SrInAlTeSe3 (space group Aem2) | GGA-PBEsol | cell volume per atom: 29.3 A^3/atom
PtAg₂Cu (space group Cmmm, #65) | r²SCAN | electronic density of states near the Fermi level (within about 0.2 eV): 0.305 states/eV per atom | average band velocity magnitude at EF: 8.695 10⁵ m/s | direction-averaged ωp: 6.614 eV | orientationally averaged ρλ figure of merit: 10.75 10⁻¹⁶ Ω m²
AuSbAs2 (space group I-42d) | MACE-MPA-0 (machine-learned potential) | lowest optical phonon frequency at Γ (imaginary shown as negative): 34.64 cm⁻¹
W₃MoS₂Se₆ (space group Pmm2, #25) | revTPSS (remark: doubtful: it includes the strain energy of another functional's geometry) | formation energy from the elements: -0.66 eV/atom
Pb₂AlTaO₆ (space group P4/mmm, #123) | r²SCAN | computed energy band gap: 1.86 eV
Zr₄CN (space group I4̄m2, #119) | WC (remark: doubtful: it includes the strain energy of another functional's geometry) | formation energy from the elements: -1.09 eV/atom
Ca2AlN4 (space group I4/mmm), on the lattice of Ca2AlO4 | HSE | electronic density of states near the Fermi level (within about 0.2 eV): 0.546 states/eV per atom
ordered MgS₀.₂₅Te₀.₇₅ (space group Cm, #8) | r²SCAN | cell volume per atom: 30.6 A^3/atom